DFT results

Crystal	Symmetry	System	Functional	Result
ScTa2Al4	I4/mmm, #139	point defect Hf_Sc, 1 in 4	DFT-r2SCAN	a-axis lattice constant 6.737 Å; c lattice constant 5.408 Å; average distance from the impurity site to the 4 nearest atoms 2.899 Å; volumetric strain based on volume per atom -0.649 %
W2MoS6	P1, #1	point defect N_S (site 5 of 6), 1 in 24	r2SCAN+D3(BJ)	a-axis lattice constant 3.163 Å; lattice parameter b 7.124 Å; c lattice constant 7.812 Å; average distance from the impurity site to the 3 nearest atoms 2.006 Å; volumetric strain based on volume per atom -1.262 %
HfTaNb2C4	R3m	-	DFT-r2SCAN	a-axis lattice constant 3.192 Å; c lattice constant 31.26 Å; crystal density 10.72 g cm⁻³; average nearest-neighbor distance 2.245 Å; smallest interatomic separation 2.228 Å
SnSSe	R3m, #160	-	DFT-r2SCAN	a-axis lattice constant 7.567 Å; c lattice constant 18.48 Å
InAl2NP2	I-4m2, #119	-	DFT-r2SCAN	a-axis lattice constant 3.733 Å; c lattice constant 15.35 Å
cubic Laves phase terbium dialuminide	-	point defect Y_Tb, 12.5% Y	DFT-PBEsol	a-axis lattice constant 7.780 Å; average distance from the impurity site to the 16 nearest atoms 3.267 Å; volumetric strain based on volume per atom 0.199 %
Y2Pt9Sb	P4/mmm, #123	point defect Bi_Sb, 1 in 4	DFT-r2SCAN	a-axis lattice constant 4.087 Å; c lattice constant 12.26 Å; average distance from the impurity site to the 12 nearest atoms 2.911 Å; volumetric strain based on volume per atom 0.508 %
In3GaP3As	Amm2, #38	point defect Zn_Ga, 1 in 4	DFT-r2SCAN	a-axis lattice constant 4.131 Å; lattice parameter b 8.263 Å; c lattice constant 11.68 Å; average distance from the impurity site to the 4 nearest atoms 2.437 Å; volumetric strain based on volume per atom -0.216 %
BaGa4O7	C2/c	F substituting for O (site 3 of 4), 1 in 14	DFT-r2SCAN	a-axis lattice constant 13.86 Å; lattice parameter b 9.431 Å; c lattice constant 5.837 Å; average distance from the impurity site to the 2 nearest atoms 1.967 Å; volumetric strain based on volume per atom 2.557 %
Hf3Zr2SSe9	P3m1	-	r2SCAN+D3(BJ)	a-axis lattice constant 3.753 Å; c lattice constant 30.80 Å
Ba2Ga3Sn5	C222	Sb substituting for Sn (site 1 of 4), 1 in 15	DFT-PBEsol	a-axis lattice constant 7.379 Å; lattice parameter b 7.319 Å; c lattice constant 10.36 Å; average distance from the impurity site to the 4 nearest atoms 2.832 Å; volumetric strain based on volume per atom 0.172 %
Cu2SnTe3	Cm, #8	point defect Pt_Sn, 1 in 5	DFT-r2SCAN	a-axis lattice constant 7.449 Å; lattice parameter b 12.82 Å; c lattice constant 4.323 Å; average distance from the impurity site to the 4 nearest atoms 2.603 Å; volumetric strain based on volume per atom -2.538 %